{"compound": "BeSnAsP", "space_group": "I212121", "system": "Al on Be's site, in the growth that favours it most", "method": "r2SCAN with HSE06 band edges", "defect formation energy of the +1 charge state for EF at the valence band edge [eV]": -0.20, "defect formation energy of the 0 charge state for EF at the valence band edge [eV]": 1.15}
{"compound": "ferroelectric orthorhombic zirconium oxide", "system": "point defect F_O, Wyck. 4a, frac. coords. 0.13 0.43 0.36", "method": "r2SCAN with HSE06 band edges", "remark": "further charges may be stable", "ε(+/0) − Ev [eV]": 4.91, "Ec − ε(+/0) [eV]": 0.58}
{"compound": "ilmenite NiTiO3", "space_group": "R-3", "method": "r2SCAN+U", "enthalpy of formation [eV/atom]": -2.48, "experiment": "formation enthalpy = -1202.4 kJ/mol (298 K)"}
{"compound": "TiCuNaS3", "space_group": "Pnma, No. 62", "system": "point defect Mg_Cu", "method": "r2SCAN with HSE06 band edges", "ε(+/0) − Ev [eV]": 0.83, "Ec − ε(+/0) [eV]": 0.13}